First-principles data

When CCC on Co/Si-terminated CoSi(100) is calculated with RPBE//rev-vdW-DF2 (remark: the same calculation in rev-vdW-DF2 missed its lab check), the formation energy referenced to gas-phase CH4 and H2 is 6.86 eV.
When Ti(NH2)Cl3 adsorbed on N/Ti-terminated TiN(100) is calculated with RPBE//rev-vdW-DF2 (remark: the same calculation in rev-vdW-DF2 missed its lab check), the formation energy taking Ti(s), HCl(g), NH3(g) and H2(g) as the reference states is -6.06 eV.
When SiF3 adsorbed on Ru/Si-terminated CsCl-type RuSi(110) is calculated with RPBE//rev-vdW-DF2 (remark: the same calculation in rev-vdW-DF2 missed its lab check), the energy of formation from HF(g), SiH4(g) and H2(g) is -3.97 eV.
When CH3CH(CH2)OH* on Ru(0001) is calculated with r²SCAN+rVV10//rev-vdW-DF2 (remark: the same calculation in rev-vdW-DF2 missed its lab check), the energy of formation from CH4(g), H2O(g) and H2(g) is 1.63 eV.
When MoN(CO)2 adsorbed on Mo/N-terminated β-Mo2N(001) is calculated with RPBE//rev-vdW-DF2 (remark: the same calculation in rev-vdW-DF2 missed its lab check; some starts fell apart, so it may be short-lived), the ΔE_f (vs. Mo(s), CH4(g), H2O(g), NH3(g), H2(g)) is 4.17 eV.
We ran HISS on F interstitial in 2:2:1 (In:Ga:Zn) amorphous In-Ga-Zn oxide (fluoride site in the -1 state, F–cation distances 2.09 Å (Zn), 2.27 Å (In), 2.32 Å (In), E_F at the CB edge, vs. ½F2) (remark: a learned potential made the glass; not checked against measurements; one site in one model) and found that its defect formation energy, q = -1 is -3.99 eV.
We ran optB88-vdW//rev-vdW-DF2 on SiN(CH3)2 adsorbed on Mo(321) (remark: the same calculation in rev-vdW-DF2 missed its lab check) and found that its formation energy (gas-phase reference states: CH4, NH3, SiH4, H2) is -0.83 eV.
We ran r2SCAN on hydrogen interstitial near the heterointerface of an amorphous ZrO2 film on amorphous Al2O3 (depth of 0.6 Å in amorphous Al2O3 from interface 1, 1 O neighbor(s) in charge state +1, 2 Zr neighbor(s) in charge state -1, E_F = E_VBM of a-ZrO2, referenced to molecular H2) (remark: one site in one model; not checked against measurements) and found that its formation energy (q = +1) is -2.10 eV, its formation energy (q = 0) is 2.36 eV and its formation energy (q = -1) is 3.83 eV.